Sc₉Zr₄In₁₁ in Cmmm / r²SCAN / states at the Fermi level: 0.48 per eV per atom
MgTiCuIn in P4mm / r²SCAN / mean Bader basin volume (Mg): 6.5 Å³ / mean Bader basin volume (Ti): 12.5 Å³ / mean Bader basin volume (Cu): 22.7 Å³ / mean Bader basin volume (In): 28.8 Å³
MgCrF6 in P312 / r²SCAN+U / quadrupole coupling size (Cr): 37.4 MHz / highest NQR line (Cr): 18.7 MHz / field gradient Vzz (F): 11.1 ×10²¹ V/m² / field gradient's asymmetry (F): 0.22
K₂BeCl₄ in P2₁/m / r²SCAN+rVV10 / calculated band gap: 6.26 eV